Calculated properties

Compound	Symmetry	Case	Functional	Remark	Overall reaction energy per atom removed [eV]
β-phase ZrF4(100) with a single added ZrF4 unit	-	reaction Zr* + 4 F* + 3 SiBr4(g) → ZrFBr3(g) + 3 SiFBr3(g) at the added Zr atom (originally bonded to 6 F), A = 1.54 nm² per surface cell	rev-vdW-DF2//r²SCAN+rVV10	r2SCAN+rVV10 missed its lab check on which materials etch	0.56
HfOF2 in amorphous form	-	reaction Hf* + 4 F* + 3 SiH4(g) → Hf vacancy + HfH3F(g) + 3 SiH3F(g) at a top Hf atom (originally bonded to 6 F), A = 1.39 nm² per surface cell	r²SCAN+rVV10	this method missed its lab check on which materials etch; one site of one small amorphous model	6.47
ZrF4 in amorphous form	-	reaction Zr* + 4 F* + 3 HBr(g) → Zr vacancy + ZrFBr3(g) + 3 HF(g) at a top Zr atom (originally bonded to 6 F), A = 1.39 nm² per surface cell	HSE06-D3(BJ)//r²SCAN+rVV10	r2SCAN+rVV10 missed its lab check on which materials etch; one site of one small amorphous model	3.07
bulk NiF2	P42/mnm	etch reaction NiF2(s) + 2 Hhfac(g) → Ni(hfac)2(g) + 2 HF(g)	RPBE//r²SCAN+rVV10	only r2SCAN+rVV10 has a lab check's verdict; a structure isn't fully relaxed; another spin state is close in energy	-0.03